DFT results

hydroxylated (-111) surface of monoclinic HfO2 with 2.3 terminal and 2.3 bridging OH groups per nm², surface Hf atom (bonded to 6 O, and to O of the adsorbate; 1.5 Å below the adsorbate-free surface's top heavy atom) beside the adsorbed product of the step O-H* + O-MoO2Cl* → (O)2MoO2* + HCl (earlier: MoO2Cl2 binds at O-H and loses Cl as HCl), adsorption density 0.76 nm⁻²; HSE06 ΔSCF on r2SCAN+rVV10 geometries (remark: its lab check passed, but had no case like this; the product may have lower forms; less sure for a transition metal in a compound); Hf 4f7/2 CLS relative to the substrate component: 0.08 eV